{"formula": "tetragonal Mg₂CuGaS₄", "sg": "I4̄2m", "case": "substitutional As impurity at the S site (As_S), 1 in 16", "xc": "HSE", "remark": "doubtful: the cell isn't fully relaxed", "calculated widest band gap in the vicinity of the Fermi level [eV]": 1.306, "calculated electronic gap between occupied and empty levels [eV]": 0.606, "net spin magnetization integrated over the cell [μB]": 1, "highest spin magnetic moment among all atomic sites [μB]": 0.262}
{"formula": "1T-TiS2", "sg": "P-3m1", "case": "Pd substituting for Ti, 1 in 9", "xc": "HSE", "calculated widest band gap in the vicinity of the Fermi level [eV]": 0.744, "calculated electronic gap between occupied and empty levels [eV]": 0.744, "observed": "undoped TiS2 (P-3m1): band gap = 0.2 eV (approximate, degenerate semiconductor)"}
{"formula": "Cs2PdI2Br4", "sg": "I4/mmm", "case": "Te substituting for Br, 1 in 16", "xc": "mTASK", "calculated widest band gap in the vicinity of the Fermi level [eV]": 0.270, "calculated electronic gap between occupied and empty levels [eV]": 0.000}
{"formula": "rhombohedral VMoF₆", "sg": "R3̄", "case": "neutral vacant Mo site (Va_Mo), 32-atom cell", "xc": "r²SCAN+rVV10", "calculated widest band gap in the vicinity of the Fermi level [eV]": 0.415, "calculated electronic gap between occupied and empty levels [eV]": 0.415}
{"formula": "triclinic In₆AlP₅Sb₂", "sg": "P1", "case": "substitutional Ge impurity at the Sb site (Ge_Sb) (site 1 of 2), 1 in 4", "xc": "HSE", "calculated widest band gap in the vicinity of the Fermi level [eV]": 0.372, "calculated electronic gap between occupied and empty levels [eV]": 0.000}
{"formula": "monoclinic SrY₂F₈", "sg": "C2", "xc": "M08-SO", "calculated widest band gap in the vicinity of the Fermi level [eV]": 12.02, "calculated electronic gap between occupied and empty levels [eV]": 12.02}
{"formula": "trigonal Mo₃SnS₅Se₃", "sg": "P3m1", "case": "neutral vacant S site (Va_S) (site 4 of 5), 36-atom cell", "xc": "GFN1-xTB (tight binding)", "remark": "doubtful: it relaxed to a cell whose proportions differ from the given one's by over 8%", "calculated widest band gap in the vicinity of the Fermi level [eV]": 0.297, "calculated electronic gap between occupied and empty levels [eV]": 0.297}
{"formula": "rhombohedral ordered Si₃.₅Ge₁.₅C₂", "sg": "R3", "case": "neutral vacant Si site (Va_Si) (next to 3 C), 42-atom cell", "xc": "HSE", "calculated widest band gap in the vicinity of the Fermi level [eV]": 0.810, "calculated electronic gap between occupied and empty levels [eV]": 0.810}